Calculated properties

crystal, symmetry, case, functional, remark, specific surface energy [J/m^2]
F6Tl2Zr(10-10) surface, P-3m1, 15.8 Å film, AM05, -, 0.10
Ir3Rh, P63/mmc, "(0001) surface, 6.6 Å film", r²SCAN, -, 2.49
Cu5Pd4(110) surface, I4/mmm, 5.7 Å film, BEEF-vdW, doubtful: it includes the strain energy of another functional's geometry, 1.38
HfSi3Ta4(101) surface, I4/mcm, 9.0 Å film, r²SCAN, -, 2.04